Task: estimate the r²SCAN+rVV10 shifted to the HSE06 gap result for orthorhombic Pb3SnTe4 [Pmn21].
Answer: computed onset energy in excess of the band gap Eg 0.07 eV, optical absorption edge at 10 μm⁻¹ (direct transitions only) 1.48 eV, direct-transition absorption coefficient α(589 nm) 34 per μm and ideal solar cell efficiency η (thickness L = 0.5 μm, direct absorption) 30.5 %

Q: What does r2SCAN meta-GGA give for cubic VCoIrAl [F-43m]?
A: The logarithmic volume derivative of the magnetic moment is 0.23 and the K is 226 GPa.

Q: What does r2SCAN meta-GGA give for monoclinic Ca3LaRh2 [C2/m]?
A: The formation energy is -0.39 eV/atom.

Q: What does r²SCAN+rVV10 give for Y2ZnBi4 [P-4m2]?
A: The second-order elastic constant C11 is 106 GPa, the second-order elastic constant C12 is 51.9 GPa, the second-order elastic constant C13 is 42.5 GPa, the second-order elastic constant C33 is 73.0 GPa, the second-order elastic constant C44 is 29.8 GPa and the second-order elastic constant C66 is 46.9 GPa.

Q: What does r2SCAN meta-GGA give for orthorhombic Ti2Co3Pt3 [Pmmm]?
A: The product of resistivity and electron mean free path along the least favourable axis is 42.6 ×10⁻¹⁶ Ω m² and the charge-current spin polarization Pj is -34 %.

Q: What does r²SCAN+U+rVV10 give for Cs2RbMn3Cl9 [R-3m]?
A: The Rb NQCC (absolute value) is 1.87 MHz and the highest Rb NQR frequency is 0.934 MHz.

Q: What does r2SCAN meta-GGA give for orthorhombic MgIn [Pmma]?
A: The product of resistivity and electron mean free path along the least favourable axis is 10.4 ×10⁻¹⁶ Ω m².

Task: estimate the r²SCAN+rVV10 result for Ac2GeI2 [R-3m].
Answer: effective mass of electrons in the (001) plane 0.32 m_e

Q: What does HSE06 hybrid DFT give for tetragonal Ag2MnGeS4 [I-4]?
A: The computed E_gap is 2.32 eV.

Task: estimate the r2SCAN meta-GGA result for orthorhombic Sc3CoGa5 [Amm2].
Answer: free-carrier plasma frequency 1.63 eV, Fermi velocity vF (rms) 2.92 ×10⁵ m/s, electrical resistivity times electron MFP 58.0 ×10⁻¹⁶ Ω m², minimum plasma frequency 1.35 eV, largest principal plasma frequency 1.96 eV and ρλ along the most favorable axis 43.0 ×10⁻¹⁶ Ω m²

Q: What does r²SCAN+rVV10 give for Ag2AuSbSe4 [I-4]?
A: The CIELAB lightness L* is 62, the a* coordinate in CIELAB color space is -3, the color parameter b* is -8 and the colour coordinate C* (CIELAB) is 9.

Q: What does r2SCAN meta-GGA give for cubic Ir3Ga7 [Im-3m]?
A: The free-carrier plasma frequency is 3.22 eV, the Fermi velocity vF (rms) is 4.54 ×10⁵ m/s and the electrical resistivity times electron MFP is 22.9 ×10⁻¹⁶ Ω m².

Task: estimate the r2SCAN meta-GGA result for tetragonal Y10Sn4C3 [I4/mmm].
Answer: CIELAB lightness L* 72, a* coordinate in CIELAB color space 0.00, color parameter b* 5 and colour coordinate C* (CIELAB) 5

Task: estimate the r2SCAN meta-GGA result for tetragonal Zr3PdZn2 [P4/mmm].
Answer: g(EF) 0.64 per eV per atom

Task: estimate the r2SCAN meta-GGA result for tetragonal NdFe2Ge2 [I4/mmm].
Answer: absorptive part of the interband relative permittivity at 3 eV 10 and absorptive part of the interband relative permittivity at 5 eV 11

Q: What does r2SCAN meta-GGA give for orthorhombic YMg2Au [Cmcm]?
A: The mean atoms-in-molecules (AIM) basin volume for Y is 19.6 Å3, the mean atoms-in-molecules (AIM) basin volume for Mg is 11.3 Å3 and the mean atoms-in-molecules (AIM) basin volume for Au is 46.5 Å3.